Simulation summary

With HSE06, we obtain for GaIn5NP4As (R3, No. 146) a formation enthalpy of -0.26 eV per atom.